IrGe (space group Pnma), (011) surface, slab: large by DFT (r2SCAN) → r²SCAN ΔE_ads(H) -0.59 eV, ΔE_OOH* (r2SCAN) 3.26 eV, r2SCAN adsorption energy of H relative to that of OOH -3.84 eV
Ag4TeSe5 (space group I4/m), (001) surface by DFT (r2SCAN) → r²SCAN ΔE_ads(H) -0.16 eV, ΔE_OOH* (r2SCAN) 4.16 eV, r2SCAN adsorption energy of H relative to that of OOH -4.32 eV
Pd3Se (space group Cmcm), (112) surface by DFT (r2SCAN) → r²SCAN ΔE_ads(H) -0.38 eV
YCoC (space group P42/mmc), (001) surface, slab: large by DFT (r2SCAN) → r²SCAN ΔE_ads(H) -0.73 eV
Ta5Nb2Te (space group P21/c), (100) surface, slab: large by DFT (r2SCAN) → r²SCAN ΔE_ads(H) -0.59 eV, r²SCAN ΔE_ads(Cl) -0.99 eV, r²SCAN adsorption energy difference ΔE_H* − ΔE_Cl* 0.40 eV
NiPtZn3Si (space group F-43m), (100) surface, slab: large by DFT (r2SCAN) → r²SCAN ΔE_ads(H) -0.41 eV, r²SCAN ΔE_ads(S) -1.61 eV, r²SCAN adsorption energy difference ΔE_H* − ΔE_S* 1.21 eV
YAlC (space group Cmcm), (001) surface, slab: large by DFT (r2SCAN) → r²SCAN ΔE_ads(H) -0.87 eV
CaFe2As2 (space group I4/mmm), (001) surface, slab: large by DFT (r2SCAN) → r²SCAN ΔE_ads(H) 0.55 eV, ΔE_CO* (r2SCAN) -0.54 eV, r2SCAN adsorption energy of H relative to that of CO 1.10 eV
Mg2Zn (space group Fddd), slab: large by DFT (r2SCAN) → r²SCAN ΔE_ads(H) -0.33 eV
CoNi4Sb4Te (space group Cmcm), (010) surface, slab: large by DFT (r2SCAN) → r²SCAN ΔE_ads(H) -0.34 eV, r²SCAN ΔE_ads(S) -0.11 eV, r²SCAN adsorption energy difference ΔE_H* − ΔE_S* -0.23 eV
Hf3C2S2 (space group R-3m), (0001) surface, slab: large by DFT (r2SCAN) → r²SCAN ΔE_ads(H) 0.15 eV
AlB2 (space group P6/mmm), (0001) surface, slab: large by DFT (r2SCAN) → r²SCAN ΔE_ads(H) -0.71 eV, r²SCAN ΔE_ads(S) -2.34 eV, r²SCAN adsorption energy difference ΔE_H* − ΔE_S* 1.63 eV